DFT results

[transition-state theory on r²SCAN+rVV10] bare ruthenium(0001), reaction HfCl4 → HfCl3* + Cl* at a full inhibitor layer of butylsilane (bound by SiH3(nBu) → SiC4H10* + H2; 6.3 per nm²), surface cell area 1.57 nm², p = 10 Pa (remark: not checked against measurements; from a constrained structure, not a true saddle; the final products' energy is unknown; the inhibitors move aside, over an unknown barrier; the reference layer relaxed to a lower form; with estimated vibrations): log10 of the net turnover frequency in s⁻¹ at 150 °C, neglecting competing reactions = -53.6, log10 of the net turnover frequency in s⁻¹ at 250 °C, neglecting competing reactions = -43.5, log10 of the net turnover frequency in s⁻¹ at 350 °C, neglecting competing reactions = -36.6
[transition-state theory on optB88-vdW//r²SCAN+rVV10] bare W(110), reaction Y(MeCp)3 → C18H20Y* + H* (by C-H scission; Y(MeCp)3 = tris(methylcyclopentadienyl)yttrium) at a full inhibitor layer of aniline (bound by aniline → C6H6N* + ½ H2; 2.7 per nm²), 1.48 nm² cell, gas at 10 Pa (remark: not checked against measurements; assumes that the H is carried off; the inhibitors move aside, over an unknown barrier; with estimated vibrations): log10 of the net turnover frequency in s⁻¹ at 150 °C, neglecting competing reactions = -0.8, log10 of the net turnover frequency in s⁻¹ at 250 °C, neglecting competing reactions = -1.2, log10 of the net turnover frequency in s⁻¹ at 350 °C, neglecting competing reactions = -1.4
[transition-state theory on r²SCAN+rVV10] bare TiN(100), reaction [C6H6N]* + GaMe3 → Me* + [C6H6N]GaMe2 (GaMe3 = trimethylgallium) at a full inhibitor layer of aniline (bound by aniline → C6H6N* + ½ H2; 4.5 per nm²), 1.78 nm² cell, gas at 10 Pa (remark: not checked against measurements; a higher saddle may lie on the way; from a constrained structure, not a true saddle; with estimated vibrations): log10 of the net turnover frequency in s⁻¹ at 150 °C, neglecting competing reactions = -24.9, log10 of the net turnover frequency in s⁻¹ at 250 °C, neglecting competing reactions = -20.5, log10 of the net turnover frequency in s⁻¹ at 350 °C, neglecting competing reactions = -17.5
[transition-state theory on ωB97M-V//r²SCAN+rVV10] GaN(0001) with every outermost Ga atom capped, 75% by OH and 25% by H₂O, reaction MoF6 → MoF5* + F*, surface cell area 1.05 nm², p = 10 Pa (remark: r2SCAN+rVV10 missed its lab check on sticking probabilities; includes a surface proton's move; other bonds change too; the polar slab has an unscreened field; the product can fall back, so it assumes a further step that takes 1 s; the saddle may be that of another motion; the slab has a lower form; with estimated vibrations): log10 of the net turnover frequency in s⁻¹ at 150 °C, neglecting competing reactions = -1.9, log10 of the net turnover frequency in s⁻¹ at 250 °C, neglecting competing reactions = 0.8, log10 of the net turnover frequency in s⁻¹ at 350 °C, neglecting competing reactions = 0.4, log10 of the net turnover frequency in s⁻¹ at 450 °C, neglecting competing reactions = -1.5
[transition-state theory on optB88-vdW//r²SCAN+rVV10] amorphous HfO₂ surface bearing 6.7 OH groups per nm², reaction C2H5S2* + H* → ethanedithiol at a full inhibitor layer of 1,2-ethanedithiol (bound by ethanedithiol + OH* → C2H5S2* + H2O; 3.3 per nm²), surface cell area 1.19 nm² (remark: r2SCAN+rVV10 missed its lab check on layers' densities and losses; one patch of a glass that a learned potential made; the loss may only thin the layer): log10 of the net turnover frequency in s⁻¹ at 150 °C, neglecting competing reactions = -1.0, log10 of the net turnover frequency in s⁻¹ at 250 °C, neglecting competing reactions = 2.6, log10 of the net turnover frequency in s⁻¹ at 350 °C, neglecting competing reactions = 5.1, log10 of the net turnover frequency in s⁻¹ at 450 °C, neglecting competing reactions = 6.8
[transition-state theory on HSE06-D3(BJ)//r²SCAN+rVV10] a-WO₃ with 4.1 OH/nm² (W native oxide model), reaction O-[C5H13O2Si]* + HfCl4 → O-HfCl3* + [C5H13O2Si]Cl at a full inhibitor layer of trimethoxy(propyl)silane (bound by Si(nPr)(OMe)3 + H* → SiC5H13O2* + CH4O; 2.0 per nm²), less one molecule per cell,, surface cell area 1.46 nm², p = 10 Pa (remark: not checked against measurements; a higher saddle may lie on the way; an unconfirmed saddle; one patch of a glass that a learned potential made; the by-product is still bonded; with estimated vibrations): log10 of the net turnover frequency in s⁻¹ at 150 °C, neglecting competing reactions = -16.6, log10 of the net turnover frequency in s⁻¹ at 250 °C, neglecting competing reactions = -10.9, log10 of the net turnover frequency in s⁻¹ at 350 °C, neglecting competing reactions = -7.8
[transition-state theory on rev-vdW-DF2//r²SCAN+rVV10] wurtzite ZnO(0001) surface hydroxylated with 5.6 OH/nm² at bridging sites, reaction C4H9S* → C4H8 + SH* at a full inhibitor layer of butanethiol (bound by BuSH + OH* → C4H9S* + H2O; 5.5 per nm²), surface cell area 1.44 nm² (remark: r2SCAN+rVV10 missed its lab check on layers' densities and losses; the polar slab has an unscreened field): log10 of the net turnover frequency in s⁻¹ at 150 °C, neglecting competing reactions = -16.5, log10 of the net turnover frequency in s⁻¹ at 250 °C, neglecting competing reactions = -10.7, log10 of the net turnover frequency in s⁻¹ at 350 °C, neglecting competing reactions = -6.7, log10 of the net turnover frequency in s⁻¹ at 450 °C, neglecting competing reactions = -3.8
[transition-state theory on r²SCAN+rVV10] wz-CoO(0001) with 5.7 bridging OH nm⁻², as a model of the native oxide on cobalt, reaction O-H* + Ru(EtCp)2 → O-Ru(EtCp)* + EtCpH (Ru(EtCp)2 = bis(ethylcyclopentadienyl)ruthenium) at a full inhibitor layer of (dimethylamino)trimethylsilane (bound by SiMe3(NMe2) + H* → SiC3H9* + C2H7N; 2.8 per nm²), surface cell area 1.40 nm², p = 10 Pa (remark: not checked against measurements; from a constrained structure, not a true saddle; the final products' energy is unknown; with estimated vibrations): log10 of the net turnover frequency in s⁻¹ at 150 °C, neglecting competing reactions = -60.2, log10 of the net turnover frequency in s⁻¹ at 250 °C, neglecting competing reactions = -48.9, log10 of the net turnover frequency in s⁻¹ at 350 °C, neglecting competing reactions = -41.2